Calculated properties

Crystal & Symmetry & System & Functional & Remark & Result \\
\hline
Y3MnGaS7 & P63 & (11-20) surface, ending in Y over YS2 & DFT-r2SCAN & - & filled surface states above valence top 0.12 eV; tensile surface stress averaged over directions 0.2 N/m \\
cubic spinel ZnIn2O4(100) surface & - & outermost layer half a layer of Zn, subsurface In2O4 & DFT-r2SCAN & - & filled surface states above valence top 0.28 eV; tensile surface stress averaged over directions -0.2 N/m \\
Ba2GdNbO6 double perovskite(100) surface & I4/m & outermost layer O, subsurface O and Ba2GdNbO2 & DFT-r2SCAN & - & filled surface states above valence top 0.26 eV; tensile surface stress averaged over directions 0.3 N/m \\
cubic TiP2O7(100) surface & Pa-3 & outermost layer O, subsurface P & DFT-r2SCAN & - & filled surface states above valence top 1.09 eV; tensile surface stress averaged over directions 2.6 N/m \\
ScIn(BO3)2(10-17) surface & R-3 & outermost layer half a layer of InO2, subsurface BO & DFT-r2SCAN & - & filled surface states above valence top 0.72 eV; empty surface states below conduction bottom 1.25 eV; tensile surface stress averaged over directions -0.7 N/m \\
O3-NaCrO2 & R-3m & (10-14) surface, ending in O over NaCr & r2SCAN+U & - & filled surface states above valence top 0.23 eV; empty surface states below conduction bottom 0.69 eV; tensile surface stress averaged over directions 1.6 N/m \\
BaTi2O5 & Pnma & (010) surface, ending in BaTi2O5 over BaTi2O5 & DFT-r2SCAN & - & filled surface states above valence top 0.30 eV; tensile surface stress averaged over directions 1.5 N/m \\
In2W3O12(100) surface & Pbcn & outermost layer O, subsurface O and WO & DFT-r2SCAN & - & filled surface states above valence top 0.48 eV; empty surface states below conduction bottom 0.15 eV; tensile surface stress averaged over directions 0.8 N/m \\
Aurivillius-phase SrBi2Ta2O9(100) surface & Cmc2_1 & outermost layer half a layer of O, subsurface Bi & DFT-r2SCAN & - & filled surface states above valence top 0.28 eV; tensile surface stress averaged over directions -0.8 N/m \\
LaFeN2(01-12) surface & P3_121 & outermost layer N, subsurface N and FeN & DFT-r2SCAN & - & filled surface states above valence top 0.27 eV; empty surface states below conduction bottom 0.44 eV; tensile surface stress averaged over directions 0.5 N/m \\
AlSiSe3 & P-31m & (10-12) surface, ending in half a plane of Se over half a plane of Se, AlSi, half a plane of Se and 2 Se & r2SCAN+rVV10 & - & filled surface states above valence top 0.12 eV; tensile surface stress averaged over directions 0.2 N/m \\
C12H12BN8Tl(-111) surface & P-1 & outermost layer N (out of C2N2H), subsurface H (out of C2H), CH (out of CH2), C, H, H (out of CH2), 2 H, 2 C (out of C2H), C2NH (out of C2N2H) and N & r2SCAN+rVV10 & - & filled surface states above valence top 0.47 eV; empty surface states below conduction bottom 0.32 eV; tensile surface stress averaged over directions 0.1 N/m \\
Cs3Au2Br11 & P21/c & (010) surface, ending in Br over half a plane of Br, Br, Cs, Br, Br, Au, half a plane of Br and Cs & r2SCAN+rVV10 & - & filled surface states above valence top 0.73 eV; tensile surface stress averaged over directions 0.1 N/m \\
defect chalcopyrite ZnGa2Se4(110) surface & I-4 & outermost layer half a layer of GaSe2, subsurface Se & DFT-r2SCAN & - & filled surface states above valence top 0.67 eV; tensile surface stress averaged over directions 0.4 N/m \\
NaUO2(BO3) & Pbcm & (010) facet, outermost layer O, subsurface U & DFT-r2SCAN & - & filled surface states above valence top 0.28 eV; tensile surface stress averaged over directions 1.4 N/m \\
ferroelectric LiNbO3 & R3c & (11-20) surface, ending in half a plane of O over half a plane of O and O & DFT-r2SCAN & - & filled surface states above valence top 0.21 eV; tensile surface stress averaged over directions 1.6 N/m \\
Rb2NaMnO4(100) surface & P2_1/m & outermost layer Na, subsurface 2 O & r2SCAN+U & - & filled surface states above valence top 0.35 eV; empty surface states below conduction bottom 0.11 eV; tensile surface stress averaged over directions -0.2 N/m \\
Mg4CdS5(1110) surface & I-4m2 & outermost layer Mg4CdS5, subsurface Mg4CdS5 & DFT-r2SCAN & - & filled surface states above valence top 0.11 eV; tensile surface stress averaged over directions 0.0 N/m \\
zircon ScVO4(101) surface & - & outermost layer Sc, subsurface 2 O & DFT-r2SCAN & - & filled surface states above valence top 0.27 eV; tensile surface stress averaged over directions 0.1 N/m \\
SrLaAgSeS2(001) surface & Cmcm & outermost layer half a layer of SrAgSe, subsurface S & r2SCAN+rVV10 & - & filled surface states above valence top 0.55 eV; tensile surface stress averaged over directions -0.3 N/m \\
Rb2ZrMo3O12 & C2/c & (110) surface, ending in O (out of RbMoO) over 2 O, RbMo (out of RbMoO) and RbO & DFT-r2SCAN & - & filled surface states above valence top 0.12 eV; tensile surface stress averaged over directions 0.0 N/m \\
Sr4SeS3 & C2/m & (201) surface, ending in half a plane of Se over Sr & r2SCAN+rVV10 & - & filled surface states above valence top 0.54 eV; tensile surface stress averaged over directions 0.4 N/m \\
Dy3CoAlS7(10-10) surface & P6_3 & outermost layer half a layer of Co, subsurface S, S, S, Dy, Dy, S, AlS, Dy, S, S, S, S, Dy, AlS, S, Dy, Dy, S, S, S and 2 Co & DFT-r2SCAN & 4f levels left out & filled surface states above valence top 0.31 eV; tensile surface stress averaged over directions -0.5 N/m \\
Sr3Ge2B6O16(011) surface & P-1 & outermost layer O, subsurface SrO & DFT-r2SCAN & - & filled surface states above valence top 0.49 eV; tensile surface stress averaged over directions 0.0 N/m \\